We ran SevenNet-l3i5 (machine-learned potential) on tetragonal FePt4 (space group I4/m) (remark: without LO-TO splitting) and found that its highest Γ-point phonon frequency is 170 cm⁻¹.
We ran rVV10 on monoclinic ordered WS1.5Te0.5 (space group Cm) (remark: without LO-TO splitting) and found that its highest Γ-point phonon frequency is 391 cm⁻¹.